Task: estimate the PBE result for AlGa₄As₅ (space group I4̄m2) (fixed Ga₄AlP₅ cell).
Answer: hole mass (harmonic mean over directions) 0.163 m_e

Task: estimate the mBJ result for α-quartz GeO2 (space group P3221) (remark: doubtful).
Answer: hole mass (harmonic mean over directions) 5.210 m_e

Q: What does PW91 give for CaLi₂GeO₄ (space group I4̄2m) (biaxial ε∥ = -1%, (001) plane) (remark: doubtful)?
A: The hole mass (harmonic mean over directions) is 1.831 m_e.

Q: What does revPBE give for SnSiO₄ (space group I4̄) (remark: doubtful)?
A: The hole mass (harmonic mean over directions) is 4.808 m_e.